Calculated properties

With HSE06 on r2SCAN geometries, we obtain for an O atom (bonded to 1 Ga and 2 Zn; 3.40 Å from the defect) (the higher in coupling of 2 such) at an O vacancy holding one H (charge -1; as H on metal; the missing O was bonded to 1 Ga and 3 Zn; nearest metals Zn at 1.7 Å, Ga at 1.7 Å, Zn at 1.8 Å, Zn at 2.1 Å and Zn at 3.7 Å) in non-crystalline Ga-Zn oxide of metal composition Ga:Zn = 1:1 (remark: such values missed their lab check; a learned potential made the glass; it may ionize in a larger cell; metals trap two of the electrons) a ¹⁷O C_Q of 5.21 MHz. Calculations on the cleavage of the Si–O bond by aqueous H2PO4⁻ in the Si(OSiH3)(OH)2-OH cluster model of SiO2 (3 additional explicit water molecules, 1 M etchant, associative mechanism) with PBE0-D3(BJ)/SMD//B3LYP-D4 (remark: this method missed its lab check) yield a product-complex free energy at 25 °C, referenced to the free reactants of -6.4 kJ/mol. With r2SCAN+rVV10, we obtain for a Ru monomer at a close-packed step on Nb(110) (remark: this method missed its lab check on barriers; the adatom is metastable, as it's lower once it enters or rearranges the surface; the program warned about an electronic state; the slab's magnetism may be an artefact) an energy barrier for adatom hops across the upper terrace of 0.447 eV, an interlayer hopping barrier Ea, upper step edge → lower terrace of 1.563 eV, a ΔEES for the hopping mechanism, ETS(descent) − ETS(terrace) of 1.104 eV, an energy barrier for an adatom at the upper step edge to descend by exchange with a step-edge atom of 0.395 eV and an excess energy of the exchange-descent transition state over the terrace-diffusion transition state of -0.064 eV. Calculations on interstitial P in WC (P-6m2) (P takes a site of C and pushes that atom out, under 1 bar each of PH3 and H2, if no compound forms) with RPBE on rescaled r2SCAN geometries (remark: not checked against measurements; the small cell strains the interstitial, raising its energy) yield a log10 of the phosphorus solubility (atoms per host atom) at 100 °C of -78.4, a log10 of the phosphorus solubility (atoms per host atom) at 400 °C of -43.1 and a log10 of the phosphorus solubility (atoms per host atom) at 800 °C of -26.7.